Simulation summary

crystal & symmetry & case & functional & remark & result \\
\hline
KAgRuF₆ (potassium silver ruthenium fluoride) & P312 & neutral native fluorine interstitial (Fᵢ), 27-site supercell & DFT-PBEsol & - & total magnetic moment per cell 7 μ_B; maximum local spin moment 1.399 μ_B \\
intermetallic Ru₂Zn₁₁In & P1 & two solute atoms near each other & DFT-r2SCAN & - & average DOS within approximately ±0.4 eV of the Fermi level 0.353 states/eV per atom; binding energy E_b of the defect pair (negative for attraction) 0.041 eV \\
intermetallic CaZnIn₅ & P4/mmm & - & DFT-r2SCAN & - & unit-cell edge length a 4.830 Å; cell length c 7.469 Å \\
intermetallic IrPt₃ & Pm3̄m & neutral interstitial hydrogen (Hᵢ), 32-atom simulation cell, Ir-rich chemical potentials & DFT-HSE06 & doubtful: it includes the strain energy of another functional's geometry & E_form 0.51 eV \\
BaTlAs (barium thallium arsenide) & P3m1 & (112̄0) surface plane, film thickness 6.9 Å & DFT-HSE06 & - & calculated E_g (direct) 1.197 eV \\
ilmenite NiTiO3 & R-3 & Cu substituting for Ni, 25% Cu & DFT-HSE06 & not the ground state & total magnetic moment per cell 6.989 μ_B; maximum local spin moment 1.716 μ_B \\
Ba₂PdAg₃Sb₄ (barium palladium silver antimonide) & P4̄m2 & lead atom occupying a silver lattice site (PbAg) (4-fold site), 1 of 12 replaced & N12 & doubtful: it includes the strain energy of another functional's geometry & energy of substitution 0.88 eV \\
CaAl₂O₄ (calcium aluminum oxide) & P2₁/m & gallium atom occupying a calcium lattice site (GaCa), 1 of 4 replaced & DD-PBE0 & - & calculated energy separation between the highest filled and lowest empty states 2.838 eV; total magnetic moment per cell 1 μ_B; maximum local spin moment 0.459 μ_B \\